Simulation summary

Within DD-PBE0 on HSE06 geometries, a H interstitial defect paired with a vacancy on the Al sublattice in wurtzite AlN [#186] (charge +1, spin 3/2, about Cs symmetry, nucleus: N with 4 Al at 1.89 Å, 2.88 Å from the atom with the most spin, mean of 2 alike) (remark: a state with opposed spins is lower; the ground state is unsure) is found to have an isotropic ¹⁴N hyperfine coupling a of 1.22 MHz, an axial ¹⁴N hyperfine coupling b (A∥ = a + 2b) of 0.88 MHz, a quadrupole coupling eQVzz/h of ¹⁴N of 0.18 MHz and a net spin on the atom (in its Voronoi cell) of 0.044 electrons.